Compound; Symmetry; Case; expt.; Functional; Remark; Result
rock-salt YN; Fm-3m, #225; -; -; DFT-PBEsol; -; "longitudinal sound velocity vl (polycrystalline) 7.574 km/s; aggregate shear-wave velocity VS 4.642 km/s; θD^el 628.5 K"
ScB4N5; I-4, #82; -; -; DFT-PBEsol; -; hole conductivity effective mass (directional harmonic mean) 1.583 m0
MoHfN2; P-6m2, #187; under biaxial strain of -2.25% in the (10-10) plane; -; SCAN; -; electronic density of states near the Fermi level (within about 0.2 eV) 0.361 states/eV per atom
ZnMnGe; P4/nmm; on the lattice of MgMnGe; -; DFT (LDA); -; net magnetic moment μ 0.67 Bohr magnetons per atom
rock-salt KBr; Fm-3m, #225; +3% axial strain in the [111] direction; -; PET-MAD-S 1.6+D3(BJ) (machine-learned potential); -; "strain energy per atom 1.611 meV per atom; σ (uniaxial, tension positive) 0.498 GPa"
AlRu3Cr2; P4/mmm, #123; -; -; WC; -; net magnetic moment μ 0.49 Bohr magnetons per atom
Li2TlCsBr4; I-42m, #121; -; -; SOGGA; -; CBM effective mass 0.52 m0
Cu6Rh; R-3m, #166; -; -; SCAN; -; electronic density of states near the Fermi level (within about 0.2 eV) 0.352 states/eV per atom
SiS2; C2/m, #12; -; SiS2 (Ibam): formation enthalpy -250.6 kJ/mol (298 K); r2SCAN+rVV10; doubtful: it includes the strain energy of another functional's geometry; ΔEf -0.58 eV atom⁻¹
ZnTe; P6_3mc, #186; under biaxial strain of +2% in the (0001) plane; -; AM05; -; "strain energy per atom 6.694 meV per atom; average in-plane stress (tensile positive) 1.911 GPa"
C6H18N8O6Se2; P-1, #2; -; -; r2SCAN+rVV10; -; computed min. direct gap 2.918 eV
ZnPt; Pmmn, #59; -; -; DFT-r2SCAN; -; electronic density of states near the Fermi level (within about 0.4 eV) 0.326 states/eV per atom
ZrSe; P63/mmc; -; -; DFT-r2SCAN; -; V/N 20.0 Å³ per atom
Hf3TaS2Te5Se; Pm; -3% biaxial strain in the (010) plane; -; DFT (LDA); -; electronic density of states near the Fermi level (within about 0.4 eV) 0.411 states/eV per atom
VTaGe; Imma, #74; -; -; PET-OMat-S (machine-learned potential); -; min. optical phonon freq. at Γ (imag. as negative) 99.40 cm^-1
Hg3S2Se; R3m, #160; using the Cd3S2Se cell parameters; -; PET-OMat-S (machine-learned potential); -; "C44 13.62 GPa; Poisson's ratio (Hill) 0.371; longitudinal sound velocity vl (polycrystalline) 3.162 km/s; aggregate shear-wave velocity VS 1.434 km/s; θD^el 159.7 K"
Ti4GaSiC2; P-6m2; on the lattice of Ti4CdSiC2; -; DFT-HSE06; -; computed VBM–CBM gap 0.00 eV
chalcopyrite CuGaTe2; I-42d; -0.5% uniaxial strain along [110]; -; DFT-PBEsol; -; V/N 26.7 Å³ per atom
GaAlSe3; Cmc21; -; -; rev-vdW-DF2; -; computed min. direct gap 0.784 eV
Fe3MoTa4; I4/mmm, #139; -; -; GAM; -; net magnetic moment μ 0.41 Bohr magnetons per atom
Al6CuNiIr2; Amm2, #38; -; -; DFT-r2SCAN; -; electronic density of states near the Fermi level (within about 0.2 eV) 0.319 states/eV per atom
Co3Zr2Y; P4/mmm, #123; -; -; MACE-MPA-0 (machine-learned potential); without LO-TO splitting; top zone-centre optical mode 189 cm^-1
In2SnF6; Fm-3m; -; -; DFT-r2SCAN; -; hole conductivity effective mass (directional harmonic mean) 2.011 m0
AlFeMn; I4mm, #107; -; -; DFT-PBEsol; -; "electronic density of states near the Fermi level (within about 0.2 eV) 1.006 states/eV per atom; average band velocity magnitude at EF 1.497 10⁵ m/s; spin polarization ratio near the Fermi energy 28.95 %; max. atomic spin moment ms 0.283 μ_B"